Simulation summary

* chalcopyrite CuBSe2 in I-42d, -4.5% uniaxial strain along [001]: HSE06 calculated band gap 2.13 eV